Calculated properties

Mo2HfTiO8 [Immm] by GGA-PBE (remark: doubtful: it includes the strain energy of another functional's geometry) => energy of formation -2.49 eV/atom
Bi2Sb2SeTe5 [Cm] by PET-OMAD-S (machine-learned potential) => energy of formation -0.19 eV/atom
wurtzite CuCl by PET-MAD-S 1.6+D3(BJ) (machine-learned potential) => energy of formation -0.55 eV/atom; vs measured: CuCl (cubic, F-43m): formation enthalpy = -136 kJ/mol (298 K)
Pb2ZrTiO6 [P4/mmm] by r²SCAN => energy of formation -2.62 eV/atom
In2Ga2AlN5 [Imm2] by LDA (remark: doubtful: it includes the strain energy of another functional's geometry) => energy of formation -0.72 eV/atom
trigonal MgCoO2 [P3m1, trigonal] by r²SCAN (remark: not the ground state; doubtful: it includes the strain energy of another functional's geometry) => energy of formation -2.02 eV/atom
tetragonal CuSr2CBr [P4/mmm, tetragonal] by GGA-PBEsol (remark: doubtful: it includes the strain energy of another functional's geometry) => energy of formation -0.51 eV/atom
tetragonal Rb4KFe3O6 [I-42d, tetragonal] by PBE+U => energy of formation -1.57 eV/atom
trigonal AuInAsCl [P3m1, trigonal] by LDA => energy of formation -0.11 eV/atom
hexagonal BiNbAs2Cl2 [P-6m2, hexagonal] by PBE+D3(BJ) => energy of formation -0.22 eV/atom
cubic Pb3WS6 [Fm-3m, cubic] by PET-OMAD-S (machine-learned potential) => energy of formation -0.08 eV/atom
rhombohedral RuFe3C4 [R3, rhombohedral] by PET-OMat-S (machine-learned potential) => energy of formation 0.53 eV/atom
LuB4 [P4/mbm] by LAK (remark: doubtful: it includes the strain energy of another functional's geometry) => energy of formation -0.56 eV/atom
monoclinic ordered PdPtGe0.5Si1.5 [Pm, monoclinic] by r2SCAN+rVV10 (remark: doubtful: it includes the strain energy of another functional's geometry) => energy of formation -0.57 eV/atom
cubic LiRhGa2 [Fm-3m, cubic] by r²SCAN => energy of formation -0.58 eV/atom
HfZrRu2O8 [C222] by GGA-PBEsol (remark: not the ground state) => energy of formation -2.16 eV/atom